| compound | symmetry | case | functional | cell volume per atom [Å³/atom] |
|---|---|---|---|---|
| Ga3As2Sb | #8 | -1.6% [001] uniaxial strain | PET-OMat-S (machine-learned potential) | 25.6 |